Q: What does transition-state theory on rev-vdW-DF2//r2SCAN+rVV10 give for the reaction N-H* + Ru(dmbd)(CO)3 → N-Ru(CO)3(dmbd·H)* (Ru(dmbd)(CO)3 = tricarbonyl(2,3-dimethylbutadiene)ruthenium) on amorphous Si3N4 with surface densities of 4.3 NH2 and 4.3 NH per nm² (1.16 nm² cell, gas at 10 Pa) (remark: this method missed its lab check on sticking probabilities; a lower path may exist; its edge-sharing tetrahedra may be unusually reactive; one patch of a glass that a learned potential made; the slab has a lower form; with estimated vibrations)?
A: The decadic logarithm of the rate coefficient in s⁻¹ for reaction out of the adsorbed state at 250 °C is -3.9.

Task: estimate the transition-state theory on ωB97M-V//r2SCAN+rVV10 result for the reaction O-H* + TaCl5 → O-TaCl4* + HCl at a full inhibitor layer of (dimethylamino)trimethylsilane (bound by SiMe3(NMe2) + H* → SiC3H9* + C2H7N; 2.8 per nm²) on OH-terminated amorphous SiO2 (4.1 OH nm⁻²) (1.45 nm² cell, gas at 10 Pa) (remark: not checked against measurements; one patch of a glass that a learned potential made; the slab has a lower form; with estimated vibrations).
Answer: decadic logarithm of the rate coefficient in s⁻¹ for reaction out of the adsorbed state at 400 °C 0.4

Q: What does transition-state theory on rev-vdW-DF2//r2SCAN+rVV10 give for the reaction Mo(NMe2)4 → Mo(NMe2)3* + NMe2* (Mo(NMe2)4 = tetrakis(dimethylamido)molybdenum) at a full inhibitor layer of acetylacetone (enol) (bound by Hacac → C5H7O2* + ½ H2; 2.7 per nm²), less one molecule per cell, on clean W(110) (1.48 nm² cell, gas at 10 Pa) (remark: not checked against measurements; from a constrained structure, not a true saddle; its electronic state is in doubt; the top may be a constrained point on the way into the layer; with estimated vibrations)?
A: The decadic logarithm of the rate coefficient in s⁻¹ for reaction out of the adsorbed state at 250 °C is -5.1.